DFT results

When Sc4La3GaO12 (P-1) is calculated with vdW-DF-C09 (remark: doubtful: it includes the strain energy of another functional's geometry), the enthalpy of formation is -3.4 eV atom⁻¹. We ran MACE-MPA-0 (machine-learned potential) on ordered Ba0.5Ca0.5Mg (P4/mmm, no. 123) and found that its enthalpy of formation is 0.0 eV atom⁻¹. We ran MACE-MPA-0 (machine-learned potential) on ZnAc2O4 (I4/mmm, no. 139) and found that its enthalpy of formation is -2.9 eV atom⁻¹. When CdAl2SnO6 (P-3m1, no. 164) is calculated with SevenNet-0+D3(BJ) (machine-learned potential), the enthalpy of formation is -2.1 eV atom⁻¹. We ran r2SCAN on InGaNAs (Pmn21) and found that its enthalpy of formation is -0.2 eV atom⁻¹. We ran SevenNet-0 (machine-learned potential) on V3Mo5 (P4/mmm) and found that its enthalpy of formation is -0.1 eV atom⁻¹. When SrSbO2Cl (Cmcm) is calculated with GAM, the enthalpy of formation is -2.0 eV atom⁻¹. We ran AM05+SOC on NaAu3SnTe4 (P-43m) (remark: doubtful: it includes the strain energy of another functional's geometry) and found that its enthalpy of formation is 0.0 eV atom⁻¹. We ran MS0 on Ba4Zn2BiAsSb2 (Pm, no. 6) (remark: doubtful: it includes the strain energy of another functional's geometry) and found that its enthalpy of formation is -0.9 eV atom⁻¹. When A15 V3Sb is calculated with r2SCAN, the enthalpy of formation is -0.3 eV atom⁻¹. We ran PBEsol on Ga2BiSbO8 (Cmmm) and found that its enthalpy of formation is -1.5 eV atom⁻¹. We ran PET-MAD-S 1.6+D3(BJ) (machine-learned potential) on ordered Ga0.5Al0.5As (Pmc2_1, no. 26) and found that its enthalpy of formation is -0.5 eV atom⁻¹. We ran HSE06 on ordered Sn2Se1.5S1.5 (P2/m, no. 10) (remark: doubtful: it includes the strain energy of another functional's geometry) and found that its enthalpy of formation is -0.3 eV atom⁻¹. When InNbO4 (Cmmm) is calculated with RPA@r²SCAN, the enthalpy of formation is -2.4 eV atom⁻¹. When Ag5Pd (R32, no. 155) is calculated with HSE06, the enthalpy of formation is -0.1 eV atom⁻¹. When RuCu3Al4 (Cmmm, no. 65) is calculated with vdW-DF3-opt1 (remark: doubtful: it includes the strain energy of another functional's geometry), the enthalpy of formation is -0.4 eV atom⁻¹. When ordered InSb0.75As0.25 (Pm-3m, no. 221) is calculated with HSE06, the enthalpy of formation is 0.0 eV atom⁻¹. We ran r²SCAN-L on SrMgNiGa (R3m, no. 160) and found that its enthalpy of formation is -0.3 eV atom⁻¹. We ran SevenNet-l3i5 (machine-learned potential) on Ru2PdAl3 (Cmmm, no. 65) and found that its enthalpy of formation is -0.8 eV atom⁻¹. We ran PBEsol on ZnAl2SnN4 (I-42m, no. 121) and found that its enthalpy of formation is -0.7 eV atom⁻¹. When Nb2MoCo (P4/mmm, no. 123) is calculated with LDA (remark: doubtful: it includes the strain energy of another functional's geometry), the enthalpy of formation is -0.1 eV atom⁻¹. When BaIr2BP (I4mm, no. 107) is calculated with HSE06, the enthalpy of formation is -0.8 eV atom⁻¹. When ZrPtAg2 (Cmcm, no. 63) is calculated with HSE06 (remark: doubtful: it includes the strain energy of another functional's geometry), the enthalpy of formation is -0.4 eV atom⁻¹. We ran r2SCAN on Ga6AlP5As2 (R3m, no. 160) and found that its enthalpy of formation is -0.5 eV atom⁻¹.